[PBE] TaNbC (P3m1, no. 156), neutral Nb-on-Ta antisite defect, 27-atom supercell, elemental reference states: formation enthalpy = 0.14 eV
[LDA] ordered Ge0.5Si0.5O2 (P2_1, no. 4), neutral O-site vacancy (site 4 of 4), 24-atom supercell, elemental reference states: formation enthalpy = 4.18 eV
[revPBE] ReO3-type WO3, neutral W-site vacancy, O-rich limit, 32-atom supercell (remark: doubtful: it includes the strain energy of another functional's geometry): formation enthalpy = 9.00 eV
[PBEsol] CuInAlO4 (R3m, no. 160), neutral Al-on-Cu antisite defect, 28-atom supercell, elemental reference states: formation enthalpy = -6.38 eV
[r²SCAN+D3(BJ)] beta-Y2Si2O7, neutral Si-site vacancy, 33-atom supercell, elemental reference states (remark: doubtful: it includes the strain energy of another functional's geometry): formation enthalpy = 16.10 eV
[PBE] PbGeO3 (R-3c, no. 167), neutral O-site vacancy, 40-atom supercell, elemental reference states (remark: doubtful: it includes the strain energy of another functional's geometry): formation enthalpy = 2.84 eV
[SevenNet-0 (machine-learned potential)] β-GaN, neutral native N interstitial, N-rich limit, 32-atom supercell: formation enthalpy = 3.44 eV
[LDA] ordered Ta0.5Nb0.5N (P-6m2, no. 187), neutral Nb-on-Ta antisite defect, 36-atom supercell, elemental reference states (remark: doubtful: it includes the strain energy of another functional's geometry): formation enthalpy = 0.05 eV
[PBEsol] TaMoC2 (P-6m2, no. 187), neutral Ta-site vacancy, 36-atom supercell, elemental reference states: formation enthalpy = 4.98 eV
[PBE] BiInSe3, neutral Se vacancy (next to 1 Bi and 2 In) in a sheet, 20-atom cell, from the pure elements: formation enthalpy = 1.84 eV
[LDA] WSeTe (P-3m1), neutral Te vacancy, 24-atom cell, from the pure elements (remark: doubtful: it includes the strain energy of another functional's geometry): formation enthalpy = 2.75 eV
[r2SCAN] ordered In0.4Ga0.6N (Cm, no. 8), neutral N-site vacancy (site 2 of 5), 30-atom supercell, elemental reference states: formation enthalpy = 3.14 eV
[LDA] Ge2BiSbTe5 (R3m, no. 160), neutral F at an interstitial site, 36-atom supercell, elemental reference states (remark: doubtful: it includes the strain energy of another functional's geometry): formation enthalpy = -2.30 eV
[vdW-DF2] Ti2CN (R-3m), neutral N vacancy, 28-atom cell, from the pure elements (remark: doubtful: it includes the strain energy of another functional's geometry): formation enthalpy = 2.85 eV
[PBEsol] GaF3 (R-3c, no. 167), neutral F-site vacancy, F-rich limit, 32-atom supercell (remark: doubtful): formation enthalpy = 5.28 eV
[PET-OMat-S (machine-learned potential)] MoCrAl (I4mm, no. 107), neutral Cr-site vacancy, 27-atom supercell, elemental reference states: formation enthalpy = 1.77 eV